First-principles data

## A-lanthanum(III) oxide, point defect C_{O}, net spin moment: 2 μB for charge +2, 1 μB for charge +1
DD-r²SCAN results
remark: one charge is never the lowest (negative U); such values missed their lab check
relaxation energy (charge +2, from the geometry of charge +1): 1.06 eV
Huang Rhys factor (charge +2, from the geometry of charge +1): 34
effective phonon energy (charge +2, along the +2/+1 configuration coordinate): 26 meV
relaxation energy (charge +1, from the geometry of charge +2): 1.06 eV
Huang Rhys factor (charge +1, from the geometry of charge +2): 35
effective phonon energy (charge +1, along the +2/+1 configuration coordinate): 25 meV

## the reaction H2* → 2 H* on Al-terminated Al3Ta(110) precovered with 10.0 C per nm², 1.4 nm² cell
r²SCAN+rVV10//rev-vdW-DF2 results
remark: the same calculation in rev-vdW-DF2 missed its lab check on clean surfaces' barriers; the surface itself rearranges; the layer rearranges into a lower form than its reference; counts from the reactant's rearranged layer; may include a further rebuilding of the surface; a lower path may have been missed
activation barrier from the adsorbed reactant: 0.33 eV